DFT-HSE06 predicts that rhombohedral HgY2I2 in R-3m has a calculated bandgap energy of 0.00 eV. DFT-r2SCAN predicts that monoclinic K4Ge2O19B8H2 in C2/c has a calculated bandgap energy of 5.01 eV. DFT-r2SCAN predicts that Ca3Cu7Al2 in R-3m has a calculated bandgap energy of 0.00 eV. DFT-HSE06 gives monoclinic C15H22O2 in C2 a calculated bandgap energy of 4.49 eV. DFT-HSE06 predicts that hexagonal KAs4O6Cl in P6/mmm has a calculated bandgap energy of 4.67 eV. DFT-r2SCAN predicts that rhombohedral Co6Nb2Ta5 in R-3m has a calculated bandgap energy of 0.00 eV. r²SCAN+rVV10 gives Ba2InPbP in P21/m a calculated bandgap energy of 0.00 eV. DFT-r2SCAN predicts that Pt3AuO6 in Cmmm has a calculated bandgap energy of 0.00 eV. r²SCAN+U predicts that TlNp2Br8 in P-1 has a calculated bandgap energy of 0.00 eV. DFT-HSE06 gives hexagonal V4PtS8 in P6_3/mmc a calculated bandgap energy of 0.00 eV. DFT-HSE06 predicts that C15H10BrFO2S in P-1 has a calculated bandgap energy of 3.45 eV. DFT-r2SCAN predicts that monoclinic Na2Te2O5 in C2/c has a calculated bandgap energy of 3.37 eV. DFT-HSE06 gives trigonal CdMgBaCl6 in P-31c a calculated bandgap energy of 5.85 eV. DFT-HSE06 gives orthorhombic C6H4CrErNO6 in P2_12_12_1 (remark: 4f levels left out) a calculated bandgap energy of 3.59 eV. As measured, Sn2Ga2S5 (orthorhombic) has a band gap of 2.02 eV. DFT-HSE06 predicts that orthorhombic Sn2Ga2S5 in Pna2_1 has a calculated bandgap energy of 2.33 eV. r²SCAN+rVV10 gives monoclinic Tl4HgOSe in P2_1/m a calculated bandgap energy of 0.64 eV.